When a two-dimensional (2D) nanosheet of ordered Zr0.5Ti0.5SnSe4 is calculated with hybrid DFT (HSE06), the EA is 5.30 eV.
We ran DFT (PBE) on PbSiC2 [P3m1] (on the lattice of SnSiC2) and found that its average nearest-neighbour interatomic distance is 1.971 Å and its avg. NN distance at the Pb site (4 neighbors) is 2.163 Å.
When Sn2CSi [P3m1] is calculated with PET-OMAD-S (machine-learned potential), the formation energy is 0.52 eV per atom.
When MnO2 [Fd-3m] (no spin) is calculated with DFT (PBEsol), the E − E_FM (FM-initialized reference) is 1014 meV per Mn atom.
We ran optB88-vdW on Co3Ni4Fe [P2/m] and found that its electronic DOS in a window of about ±0.2 eV centered on the Fermi energy is 1.134 states/eV per atom, its spin polarization P close to the Fermi level is -71.36 % and its maximum site-projected spin moment is 2.595 μ_B.
When cadmium dolomite (Mg0.5Cd0.5CO3) (+3.6% shear deformation between [1-100] and [0001]) is calculated with HSE06@PBE, the computed band gap is 5.34 eV.
When PAsO4 [Pnma] (-1% equibiaxial strain in (100)) is calculated with r2SCAN+D3(BJ), the longest P–neighbour distance in the first coordination sphere is 1.566 Å and the ε_zz (z normal to the (100) plane) is 0.865 %.
When ordered Sn0.5Ge0.5O2 [I-4] (cell parameters taken from SnSiO4) is calculated with revPBE, the electron band mass is 0.56 m₀.
When TiWC2 [P4/mmm] is calculated with DFT (r2SCAN), the incompressibility is 332 GPa.
When TlSe-type TlInTe2 [I4/mcm] (+1% biaxial strain in the (110) plane) is calculated with rev-vdW-DF2 (remark: doubtful: the gap is so narrow that the bands may be crossed or inverted), the computed lowest direct bandgap is 0.390 eV.
When Na6Cl5Br [Cmmm] (-1.5% equibiaxial strain in (010)) is calculated with DFT (PBE) (remark: without LO-TO splitting), the highest Γ-point phonon frequency is 214 cm⁻¹.
When silica [P6222] (-0.5% [0001] uniaxial strain) is calculated with PBE+D3, the electron band mass is 0.53 m₀. When SiO2 (amorphous) is measured, the electron mass is 0.5 m_e (film, tunnelling effective mass, thermally grown thin oxide, Fowler-Nordheim tunnelling).
We ran RPBE on MoNbN2 [P4/mmm] (remark: doubtful) and found that its average Fermi velocity is 5.173 10⁵ m/s.
We ran DFT (PBE) on ordered Ba0.5Sr0.5TiO3 [Fm-3m] (-4.5% [111] uniaxial strain) and found that its electron band mass is 0.51 m₀.
When Ba2TiSnO6 [P4/mmm] (-2.25% equibiaxial strain in (110)) is calculated with PW91, the computed band gap is 1.86 eV.
When rock salt niobium carbide [Fm-3m] is calculated with DFT-LDA, the electronic DOS in a window of about ±0.2 eV centered on the Fermi energy is 0.373 states/eV per atom and the average Fermi velocity is 7.995 10⁵ m/s.
When Ge11Sn3 [Cm] is calculated with r2SCAN+D3(BJ), the electronic DOS in a window of about ±0.4 eV centered on the Fermi energy is 0.034 states/eV per atom.
When InCu7O4 [C2/m] (+3.6% equibiaxial strain in (001)) is calculated with optB88-vdW, the volume per atom is 14.8 Å3/atom.
We ran DFT (r2SCAN) on Ta3V3B8 [Cm] (-1.2% equibiaxial strain in (001)) and found that its longest Ta–neighbour distance in the first coordination sphere is 2.443 Å and its ε_zz (z normal to the (001) plane) is 0.774 %.
We ran MACE-MPA-0 (machine-learned potential) on ordered InP0.25As0.25Sb0.5 [Cm] and found that its arithmetic mean of the Voigt and Reuss shear moduli is 18.28 GPa, its VRH Young's modulus is 48.45 GPa, its Poisson's ratio (Voigt–Reuss–Hill average) is 0.326, its calculated Vickers hardness (empirical relation) is 2.760 GPa, its polycrystalline longitudinal sound velocity is 3.671 km/s and its transverse sound velocity v_t of the polycrystalline aggregate is 1.867 km/s.
We ran DFT (PBEsol) on In2HfSiO7 [Cm] and found that its electron band mass is 0.41 m₀.
When B4N3P [P-6m2] is calculated with HSE06@PBE, the computed lowest direct bandgap is 0.370 eV.
We ran DFT-LDA on Fe3HgC [Pm-3m] and found that its total magnetic moment per atom is 0.83 μ_B/atom.
We ran CHGNet 0.3.0 (machine-learned potential) on ordered ZnSe0.5Te0.5 [R3m] (+2% [0001] uniaxial strain) and found that its strain energy E_s is 1.004 meV/atom and its uniaxial stress (tension positive) is 0.626 GPa.